DFT results

Compound	System	Theory	Remark	Mean QTAIM (Bader) atomic charge of added Cl bonded to 1 Al [e]	Mean Cl-Al bond length for added Cl bonded to 1 Al [Å]
restructured amorphous Al₂O₃ bearing OH groups, of which 5.4 per nm² have been replaced with chlorine	surface unit cell of 1.11 nm²	r2SCAN+rVV10	a rebuilt layer, which a real surface needn't reach; one patch of a glass that a learned potential made	-0.83	2.119